With PBE+D3(BJ), we obtain for tungsten on the molybdenum site (W_{Mo}) in TaMoS2Se2 (space group P-6m2) (1 of 4 replaced) an electronic density of states near the Fermi level (within about 0.4 eV) of 0.365 states/eV per atom.

Calculations on Sn4S6TeSe (space group Pm) with DFT (LDA) yield an electronic density of states near the Fermi level (within about 0.4 eV) of 0.127 states/eV per atom.

With DFT-PBE, we obtain for rock-salt ZrN (space group Fm-3m) an electronic density of states near the Fermi level (within about 0.4 eV) of 0.324 states/eV per atom.

Calculations on In substituting for Au (next to 6 Ga and 3 Mg) in MgAuGa (space group P-62m) (16.7% In) with DFT (r2SCAN) yield an electronic density of states near the Fermi level (within about 0.4 eV) of 0.330 states/eV per atom.

Calculations on a neutral W interstitial in WMo2ReS8 (space group Pmm2) (24-atom cell) with PBE+D3(BJ) (remark: doubtful: the cells may differ in a second way, such as a distortion that only some of them made, so their differences needn't come from the stated change) yield an electronic density of states near the Fermi level (within about 0.4 eV) of 0.236 states/eV per atom.

Calculations on neutral nitrogen at an interstitial site (N_{i}) in Mg2AlB6 (space group P6/mmm) (supercell size: 36 atoms) with DFT-PBE yield an electronic density of states near the Fermi level (within about 0.4 eV) of 0.143 states/eV per atom.

Calculations on LuRu2Si2 (space group I4/mmm) with DFT-PBE yield an electronic density of states near the Fermi level (within about 0.4 eV) of 0.481 states/eV per atom.

Calculations on tellurium on the antimony site (Te_{Sb}) (site 1 of 2) in In3PSb2 (space group P3m1) (1 of 8 replaced) with r²SCAN+D4+SOC yield an electronic density of states near the Fermi level (within about 0.4 eV) of 0.123 states/eV per atom.

Calculations on nitrogen on the oxygen site (N_{O}) in rutile-type RuO2 (1 of 16 replaced) with LAK yield an electronic density of states near the Fermi level (within about 0.4 eV) of 0.554 states/eV per atom.

Calculations on SnPtS2Te2 (space group P2/m) with r²SCAN+rVV10 yield an electronic density of states near the Fermi level (within about 0.4 eV) of 0.236 states/eV per atom.

With DFT-PBE, we obtain for Cd substituting for Al (4-fold site) in Pt2TiAl6 (space group C2/m) (1 in 24) an electronic density of states near the Fermi level (within about 0.4 eV) of 0.603 states/eV per atom.

Calculations on CoNi2PdSi8 (space group Pmm2) with DFT (r2SCAN) yield an electronic density of states near the Fermi level (within about 0.4 eV) of 0.191 states/eV per atom and a CoNi3Si8–CoPd3Si8 mixing energy (Pmmm endmembers as reference) of 14.40 meV atom⁻¹.